First-principles data

| compound | space group | system | functional | combined contribution of all fluorine atoms to the net spin magnetisation [electrons] | combined contribution of all gallium atoms to the net spin magnetisation [electrons] | combined contribution of all magnesium atoms to the net spin magnetisation [electrons] | combined contribution of all oxygen atoms to the net spin magnetisation [electrons] |
|---|---|---|---|---|---|---|---|
| beta-Ga2O3 | C2/m | complex formed by a substitutional F impurity at the O site and a substitutional Mg impurity at the Ga site, charge: +1 e, spin: 1/2, sites: O (CN = 3, mean d(O–Ga) = 1.91 Å) and Ga (CN = 6, mean d(Ga–O) = 2.00 Å), approx. symmetry: C1 | r2SCAN on HSE06 geometries | 0.00 | -0.02 | 0.00 | 1.02 |